We ran a collision-limit estimate on CCSD(T)//PBE0-D3(BJ) on the gas-phase reaction Li(thd) → Li + thd (thd: 2,2,6,6-tetramethyl-3,5-heptanedionato) (remark: not checked against measurements) and found that its log10 of the upper limit to the high-pressure-limit rate constant (s⁻¹) at 200 °C is -35.9, its log10 of the upper limit to the high-pressure-limit rate constant (s⁻¹) at 300 °C is -26.5 and its log10 of the upper limit to the high-pressure-limit rate constant (s⁻¹) at 400 °C is -19.8. We ran a collision-limit estimate on CCSD(T)//PBE0-D3(BJ) on the gas-phase reaction Ge(Me-amd)2 → Ge(Me-amd) + Me-amd (Me-amd: N,N'-dimethylacetamidinato) (remark: not checked against measurements; the program warned about an electronic state) and found that its log10 of the upper limit to the high-pressure-limit rate constant (s⁻¹) at 200 °C is -14.3, its log10 of the upper limit to the high-pressure-limit rate constant (s⁻¹) at 300 °C is -8.1 and its log10 of the upper limit to the high-pressure-limit rate constant (s⁻¹) at 400 °C is -3.8. We ran a collision-limit estimate on PBE0-D3(BJ) on the gas-phase reaction ZnCl → Zn + Cl (remark: not checked against measurements) and found that its log10 of the upper limit to the high-pressure-limit rate constant (s⁻¹) at 200 °C is -10.2, its log10 of the upper limit to the high-pressure-limit rate constant (s⁻¹) at 300 °C is -5.9 and its log10 of the upper limit to the high-pressure-limit rate constant (s⁻¹) at 400 °C is -2.9. When the gas-phase reaction ReI → Re + I is calculated with a collision-limit estimate on ωB97M-V//PBE0-D3(BJ) (remark: not checked against measurements; a ground state's spin is unsure), the log10 of the upper limit to the high-pressure-limit rate constant (s⁻¹) at 200 °C is -4.2, the log10 of the upper limit to the high-pressure-limit rate constant (s⁻¹) at 300 °C is -1.1 and the log10 of the upper limit to the high-pressure-limit rate constant (s⁻¹) at 400 °C is 1.1. We ran a collision-limit estimate on PBE0-D3(BJ) on the gas-phase reaction Ru(C6H6)(cod) → Ru(C6H6) + cod (cod: 1,5-cyclooctadiene) (remark: not checked against measurements) and found that its log10 of the upper limit to the high-pressure-limit rate constant (s⁻¹) at 200 °C is -17.9, its log10 of the upper limit to the high-pressure-limit rate constant (s⁻¹) at 300 °C is -11.2 and its log10 of the upper limit to the high-pressure-limit rate constant (s⁻¹) at 400 °C is -6.5. We ran a collision-limit estimate on r2SCAN-D4//PBE0-D3(BJ) on the gas-phase reaction WHCl5 → WCl5 + H (remark: not checked against measurements; spin-orbit coupling is treated only roughly) and found that its log10 of the upper limit to the high-pressure-limit rate constant (s⁻¹) at 200 °C is -0.3, its log10 of the upper limit to the high-pressure-limit rate constant (s⁻¹) at 300 °C is 2.5 and its log10 of the upper limit to the high-pressure-limit rate constant (s⁻¹) at 400 °C is 4.5. We ran a collision-limit estimate on ωB97M(2)//PBE0-D3(BJ) on the gas-phase reaction Mo(NtBu)2(NMe2)2 → Mo(NtBu)2(NMe2) + NMe2 (remark: not checked against measurements) and found that its log10 of the upper limit to the high-pressure-limit rate constant (s⁻¹) at 200 °C is -14.8, its log10 of the upper limit to the high-pressure-limit rate constant (s⁻¹) at 300 °C is -8.6 and its log10 of the upper limit to the high-pressure-limit rate constant (s⁻¹) at 400 °C is -4.3. We ran a collision-limit estimate on ωB97M(2)//PBE0-D3(BJ) on the gas-phase reaction YCp3(OMe2) → YCp3 + Me2O (remark: not checked against measurements) and found that its log10 of the upper limit to the high-pressure-limit rate constant (s⁻¹) at 200 °C is 12.0 and its log10 of the upper limit to the high-pressure-limit rate constant (s⁻¹) at 300 °C is 13.0. When the gas-phase reaction GaMe2(OiPr) → GaMe(OiPr) + Me is calculated with a collision-limit estimate on ωB97M(2)//PBE0-D3(BJ) (remark: not checked against measurements), the log10 of the upper limit to the high-pressure-limit rate constant (s⁻¹) at 200 °C is -17.1, the log10 of the upper limit to the high-pressure-limit rate constant (s⁻¹) at 300 °C is -10.9 and the log10 of the upper limit to the high-pressure-limit rate constant (s⁻¹) at 400 °C is -6.6. We ran a collision-limit estimate on ωB97M-V//PBE0-D3(BJ) on the gas-phase reaction [GaHCl2]2 → 2 GaHCl2 (remark: not checked against measurements) and found that its log10 of the upper limit to the high-pressure-limit rate constant (s⁻¹) at 200 °C is 7.6, its log10 of the upper limit to the high-pressure-limit rate constant (s⁻¹) at 300 °C is 9.5 and its log10 of the upper limit to the high-pressure-limit rate constant (s⁻¹) at 400 °C is 10.8. When the gas-phase reaction BH2(OiPr) → BH(OiPr) + H is calculated with a collision-limit estimate on PBE0-D3(BJ) (remark: not checked against measurements), the log10 of the upper limit to the high-pressure-limit rate constant (s⁻¹) at 200 °C is -29.1, the log10 of the upper limit to the high-pressure-limit rate constant (s⁻¹) at 300 °C is -21.1 and the log10 of the upper limit to the high-pressure-limit rate constant (s⁻¹) at 400 °C is -15.4. We ran a collision-limit estimate on r2SCAN-D4//PBE0-D3(BJ) on the gas-phase reaction Ga(GeH3)Cl2 → GaCl2 + GeH3 (remark: not checked against measurements) and found that its log10 of the upper limit to the high-pressure-limit rate constant (s⁻¹) at 200 °C is -11.3, its log10 of the upper limit to the high-pressure-limit rate constant (s⁻¹) at 300 °C is -6.2 and its log10 of the upper limit to the high-pressure-limit rate constant (s⁻¹) at 400 °C is -2.7.